DFT results

Crystal; Space group; Method; Result
Ca2Pd4In3; C2/m; r²SCAN; ΔH_f -0.7 eV per atom
icosahedral boron arsenide (B6As); -; HSE; "κ_L along the highest-κ_L direction (BTE, HSE06, 300 K) 163.17 W/m·K; HSE06 isotope effect P = κ_pure/κ_nat − 1 on the lattice thermal conductivity at 300 K 8.3 %"